Calculated properties

Crystal, Space group, Functional, Result
In4AtBr3, Cmmm, r2SCAN+rVV10, mean Bader charge (In) 0.67 e; mean Bader charge (At) -0.54 e; mean Bader charge (Br) -0.72 e
CsTmCoS3, "Cmcm, orthorhombic", r2SCAN+rVV10, shear modulus 23.0 GPa; Young's modulus 56.8 GPa; Poisson ratio 0.24; density 4.94 g/cm³; hydrostatic bulk modulus 34.3 GPa; universal anisotropy index 0.94
Ba2Pt4Ga3Ge, "P-4m2, tetragonal", r²SCAN, unscreened plasma energy of free electrons 4.17 eV; least unscreened plasma energy over polarisations 2.06 eV; lowest plasmon 12.04 eV; plasmonic quality −ε1/ε2 at 633 nm 0.66; sunlight absorbed by an opaque piece 36 %; daylight through a 10 nm film 35 %
La2Cu4Al5, Fmmm, r²SCAN, elastic constant (C44) 56.8 GPa; elastic constant (C55) 77.7 GPa; elastic constant (C66) 37.8 GPa
K2LiAlH6, R-3m, r²SCAN, field gradient Vzz (Li) 0.021 ×10²¹ V/m²; field gradient's asymmetry (Li) 0.00; quadrupole coupling size (Li) 0.020 MHz; highest NQR line (Li) 0.010 MHz
Sc8CO3N3, "R-3m, rhombohedral", r²SCAN, nearest neighbours (Sc–C) 2.20 Å; nearest neighbours (Sc–N) 2.21 Å; nearest neighbours (Sc–O) 2.27 Å
K6HgSe4, "P63mc, hexagonal", r2SCAN+rVV10, calculated band gap 1.70 eV
Pa2H5, "Ibam, orthorhombic", r²SCAN, calculated band gap 0.00 eV